Computed values

crystal  space group  system  theory  remark  result
cubic ZnNiSi6N6  Fm-3m, no. 225  -  HSE06  -  me* 0.68 m_0
CdAlSbS  R3m  -  LDA  doubtful: the gap is so narrow that the bands may be crossed or inverted  calculated electronic band gap 0.07 eV
tetragonal barium tantalum titanium oxide (Ba2TaTiO6)  P4/mmm, no. 123  -  MS-PBEl  -  calculated electronic band gap 0.00 eV
monoclinic Pd5Al2 intermetallic  C2/c, no. 15  -  WC  -  density of states N(E) averaged over approximately EF ± 0.4 eV 0.393 states/eV per atom
tetragonal Mo2Ag2CuAl3 intermetallic  P4mm, no. 99  -  PBEsol  -  mean atomic volume 14.9 Å^3/atom
tetragonal CaMnAlIn2 intermetallic  P4/mmm, no. 123  lattice parameters set to BaMnAlIn2 values  HSE06  -  calculated electronic band gap 0.00 eV
cubic Ti3Sn intermetallic  Pm-3m, no. 221  -  vdW-DF2  doubtful  average Fermi velocity 1.692 10⁵ m/s
tetragonal ZrTiPd2 intermetallic  P4/mmm, no. 123  (001) plane strained biaxially by -1.5%, remaining dimensions unchanged  MS-PBEl  -  density of states N(E) averaged over approximately EF ± 0.2 eV 0.809 states/eV per atom; average Fermi velocity 4.156 10⁵ m/s; strain energy per atom 8.542 meV/atom; average of the two in-plane principal stresses (tension taken as positive) -5.237 GPa